Simulation summary

| compound | symmetry | theory | ΘD (elastic) [K] |
|---|---|---|---|
| tetragonal Ca3PIBr2 | No. 123 | HSE06 | 279.1 |
| monoclinic La4S4TeSe | No. 12 | PET-OMAD-S (machine-learned potential) | 172.2 |